## product adduct in the gas-phase ligand-exchange reaction of Ga(CH3)3 with Zn(C2H5)2 to give Ga(C2H5)(CH3)2 and Zn(C2H5)(CH3), total electron spin 0
PW6B95-D3(BJ)//ωB97X-D3(BJ) results
remark: not checked against measurements
relative enthalpy ΔH at 298 K (isolated reactants taken as zero): -31.8 kJ/mol

## cyclopentadienyl overlayer on NbSi2(10-12) (Si-terminated), surface cell area 1.53 nm²
rev-vdW-DF2 results
remark: not checked against measurements
ΔE_f per adsorbate at 0.7 nm^-2 vs. CH4(g) and H2(g), mean: 5.09 eV
ΔE_f per adsorbate at 1.3 nm^-2 vs. CH4(g) and H2(g), mean: 5.16 eV
ΔE_f per adsorbate at 2.0 nm^-2 vs. CH4(g) and H2(g), mean: 5.26 eV
ΔE_f per adsorbate at 2.6 nm^-2 vs. CH4(g) and H2(g), mean: 5.35 eV
ΔE_f per adsorbate at 3.3 nm^-2 vs. CH4(g) and H2(g), mean: 5.42 eV
ΔE_f per adsorbate at 3.9 nm^-2 vs. CH4(g) and H2(g), mean: 5.54 eV

## wurtzite AlN alloyed with Mg and V at 16.7% and 8.33% of the cation sites, respectively, fully relaxed, single Al36Mg8V4N48 SQS
HSE06 results
longitudinal wave velocity along the c axis at constant electric displacement: 9.95 km s⁻¹

## Pb interstitial in carbon-doped oxide (SiCOH) with CH3:Si = 2:3, total charge +1, sample mean over the set of cells
r²SCAN+rVV10 on r²SCAN geometries results
remark: not checked against measurements; the glass is a bond-switching model
E_m for migration 10 Å away from the lowest-energy site: 0.88 eV

## α-cristobalite SiO2(101) with 4.9 single silanols per nm², reaction O-SiH2(NHtBu)* + H → O-SiH2* + tBuNH2 (ligand's removal by a hydrogen atom; following O-H* + SiH2(NHtBu)2 → O-SiH2(NHtBu)* + tBuNH2; the grafted Si is bonded to one O of the surface), 1.63 nm² cell
r²SCAN+rVV10 results
remark: the saddle covers only part of the step
net charge of the reacting Si atom from Bader analysis of the transition state: 3.05 e
net charge of the reacting N atom from Bader analysis of the transition state: -1.41 e
net charge of the reacting H atom from Bader analysis of the transition state: 0.00 e

## antipolar orthorhombic (Pbca) HfO2 with Ca on 3.12% of the cation sites and compensating vacancies on 1.56% of the O sites, clamped to the polar phase's (001) plane at -3% biaxial strain, in its own lowest orientation, one quasi-random Hf31CaO63 cell
LDA results
remark: not checked against measurements
shortest edge length of the pseudo-cubic unit cell: 4.831 angstrom
b_pc (a_pc ≤ b_pc ≤ c_pc): 5.030 angstrom
longest cell edge in the pseudocubic setting: 5.231 angstrom

## ruthenium–xenon neutral-atom pair in isolation, lowest unrestricted SCF solution located
scalar-relativistic r²SCAN results
S² expectation value at an internuclear distance of 1.4 Å: 2.01
S² expectation value at an internuclear distance of 1.5 Å: 2.01
S² expectation value at an internuclear distance of 1.6 Å: 2.01
S² expectation value at an internuclear distance of 1.8 Å: 2.01
S² expectation value at an internuclear distance of 2 Å: 2.01
S² expectation value at an internuclear distance of 2.2 Å: 2.01

## underdense amorphous InGaZnO4 of density 5.53 g/cm³, O atom (neighbours Ga at 2.12 Å (which has 5 O), In at 2.12 Å (6 O), In at 2.17 Å (5 O), In at 2.18 Å (4 O); 3.75 Å from the defect) at an O vacancy holding one H (charge 0; as H on metal; the missing O was bonded to 4 In; nearest metals In at 2.1 Å, In at 2.2 Å, In at 2.6 Å, In at 2.7 Å and Ga at 3.6 Å)
HSE06 on r²SCAN geometries results
remark: not checked against measurements; a learned potential made the glass; this form is never the stable one in HSE06
oxygen-17 isotropic hyperfine coupling (HFC): -35.7 MHz
¹⁷O hyperfine principal value (smallest in magnitude): -25.7 MHz
principal ¹⁷O hyperfine coupling constant of intermediate magnitude: -25.8 MHz
¹⁷O hyperfine coupling A_zz (largest-magnitude principal value): -55.7 MHz

## the reaction Ti(NH3)Br* → Ti(NH3)* + Br* on N/Ti-terminated TiN(100)
harmonic transition-state theory on optB88-vdW//rev-vdW-DF2 results
remark: the same calculation in rev-vdW-DF2 missed its lab check on barriers
base-10 logarithm of the forward reaction rate constant in s⁻¹ at 200 °C: 1.7
base-10 logarithm of the forward reaction rate constant in s⁻¹ at 300 °C: 3.8
base-10 logarithm of the forward reaction rate constant in s⁻¹ at 400 °C: 5.4

## gaseous GeOCl2, name: dichlorooxogermanium
B2GP-PLYP-D3(BJ)//ωB97X-D3(BJ) results
remark: not checked against measurements
adiabatic IP: 10.48 eV
electron affinity (vertical): 1.00 eV
adiabatic electron affinity: 2.48 eV
vertical detachment energy of the anion: 3.62 eV

## ferroelectric orthorhombic HfO2, hydrogen-oxygen pair (H_{i}–O_{i}), charge 0, spin 1/2, about C1 symmetry, nucleus: O with 2 O at 2.05 to 2.29 Å and 3 Hf at 2.08 to 2.22 Å, part of the defect and with the most spin
PBEsol on HSE06 geometries results
remark: this charge is never the stable one; the electron may be partly the host's own
¹⁷O A_iso: -35.4 MHz
¹⁷O axial hyperfine parameter b with A∥ = a + 2b: -77.8 MHz
¹⁷O quadrupolar coupling constant C_Q: -6.80 MHz
local spin population from Voronoi analysis: 0.489 electrons

## amorphous In-Ga-Zn oxide (In:Ga:Zn = 10:1:1), In atom (bonded to 5 O; 3.59 Å from the defect) at an O vacancy holding one H (charge +1; as H on metal; the missing O was bonded to 3 In; nearest metals In at 1.9 Å, In at 2.2 Å, In at 2.8 Å, In at 3.3 Å and In at 3.6 Å)
LAK on r²SCAN geometries results
remark: such values missed their lab check, which had only other elements; a learned potential made the glass
¹¹⁵In C_Q: 160 MHz

## cyclo[CCCHCHCHCH]* → cyclo[CCCCHCHCH]* + H* on Ir(111)
harmonic transition-state theory on r²SCAN+rVV10//rev-vdW-DF2 results
remark: the same calculation in rev-vdW-DF2 missed its lab check on barriers
base-10 logarithm of the forward reaction rate constant in s⁻¹ at 200 °C: 2.7
base-10 logarithm of the forward reaction rate constant in s⁻¹ at 300 °C: 4.4
base-10 logarithm of the forward reaction rate constant in s⁻¹ at 400 °C: 5.7
300 °C reverse rate constant per site at unit coverages, log10(k/s⁻¹): 8.6

## t-phase (P42/nmc) HfO2 with Si dopants on 6.25% of cation sites filling adjacent cation planes in turn, planes normal to b in the polar phase, σ = 0, Hf30Si2O64 supercell
r²SCAN+rVV10 results
remark: this method missed its lab check
E − E_Pca2_1: -34.9 meV per formula unit

## gas-phase ion-pair formation e⁻ + ZrCpH2 → ZrCpH⁺ + H⁻ + e⁻
B2GP-PLYP-D3(BJ)//ωB97X-D3(BJ) results
remark: not checked against measurements
reaction threshold energy from thermochemistry at 0 K: 8.38 eV

## w-AlN:Sc with Sc at 25% of cation sites, (0001) monodomain film, in-plane biaxial strain -3%, a single quasi-random Al36Sc12N48 configuration
r²SCAN+rVV10 results
remark: not checked against measurements
effective d33 of a film clamped by its substrate, along the film normal: 4.19 pm/V

## gas-phase CH3OH activation by Ru(C6H6) through oxidative addition to yield RuH(C6H6)(CH3O)
ωB97X-D3(BJ) (ωB97X-V for some structures) results
activation entropy at 298 K and 1 bar relative to the separated reactants on the singlet surface: -170.6 J/(mol K)
vibrational zero-point component of Δ‡H on the singlet PES referenced to the separated reactants: -6.3 kJ/mol

## initially bare RuAl(110), after adsorbing 12.0 Cl per nm², reaction HCl(g) → Cl(surface) + 1/2 H2(g), 1.00 nm² cell
RPBE//r²SCAN+rVV10 results
remark: r2SCAN+rVV10 missed its lab check; a rebuilt layer, which a real surface needn't reach; r2SCAN+rVV10's magnetism here may be an artefact
mean energy of reaction for building up this coverage from zero: -0.56 eV

## pair of bare Cu(111) and, as its reference, amorphous SiO2 with 4.1 OH/nm², initial uptake of isopropoxodimethylaluminium after the inhibitor butanethiol (100 Pa; a layer with a one-molecule gap in each cell wherever it stays), precursor gas at 10 Pa
transition-state theory on rev-vdW-DF2//r²SCAN+rVV10 (no better than guessing on published processes) results
remark: this method missed its lab check on sticking probabilities; first steps on ideal surfaces, not a film's selectivity; one patch of a glass that a learned potential made; the limits are for a further step that takes 1 s or no time; the reference surface relaxed to a lower form; the slab has a lower form; this approach missed its lab check on selectivity; uptake on Cu(111) is rough; uptake on SiO2 may be too high
minimum log10 ratio of the uptake rate on Cu(111) to that on SiO2 at 150 °C: -15.1
minimum log10 ratio of the uptake rate on Cu(111) to that on SiO2 at 250 °C: -13.3
upper bound of log_10(r_Cu(111)/r_SiO2), r = uptake rate, at 150 °C: -10.6
upper bound of log_10(r_Cu(111)/r_SiO2), r = uptake rate, at 250 °C: -9.7

## Cu2O(100) surface bearing 5.6 bridging OH groups per nm², representing the native oxide of copper, reaction C6H11O* + H2O → C6H12O + OH* at a full inhibitor layer of 3-hexyne (bound by hexyne + H* → C6H11*; 2.8 per nm²), 1.43 nm² supercell
r²SCAN+rVV10 results
remark: the reference surface relaxed to a lower form
lower limit of the transition-state imaginary frequency: 55 cm-1
ZPE correction to the transition-state energy, relative to the separated reactants: 0.08 eV

## breakup of the free negative ion SiH3Br⁻ into SiH3 and Br⁻ fragments
ωB97M-V//ωB97X-D3(BJ) results
remark: not checked against measurements; the ion is at best metastable
0 K dissociation energy: 0.64 eV

## amorphous In-Ga-Zn-O (In:Ga:Zn = 1:1:2), O atom (bonded to 2 In and 1 Ga; 2.86 Å from the defect) at an O vacancy (charge 0; the missing O was bonded to 1 Ga and 3 Zn; nearest metals Ga at 1.4 Å, Zn at 1.7 Å, Zn at 2.0 Å, Zn at 2.2 Å and In at 2.9 Å)
r2SCAN results
remark: not checked against measurements; a learned potential made the glass; with the core hole its sign may differ
O 1s BE shift (initial state only) vs. mean O BE of the defect-free film: -0.43 eV
initial-state contribution to the O 1s binding energy shift, referenced to the same atom with no defect present: -0.17 eV

## OH-terminated amorphous Al2O3 (7.2 OH nm⁻²), reaction C6H6O3P* + H* → PhPO3H2 at a full inhibitor layer of phenylphosphonic acid (bound by PhPO3H2 + OH* → PC6H6O3* + H2O; 3.6 per nm²), 1.11 nm² supercell
transition-state theory on r²SCAN+rVV10 results
remark: this method missed its lab check on layers' densities and losses; one patch of a glass that a learned potential made; the saddle may be that of another motion; the slab has a lower form; with estimated vibrations
log10 of the forward Arrhenius prefactor in s⁻¹ at 250 °C: 13.2
log10 of the forward rate constant in s⁻¹ at 250 °C: -1.9

## V_O filled by one H in amorphous In-W-O, In:W = 14:1, q = +1, d(H–W) = 1.88 Å, d(H–In) = 2.05, 2.27 Å, nearest H···O = 2.43 Å
r2SCAN results
remark: a learned potential made the glass; this method's wavenumbers just missed their lab check
highest hydrogen mode frequency, harmonic: 1549 cm-1
H Bader charge: -0.50 e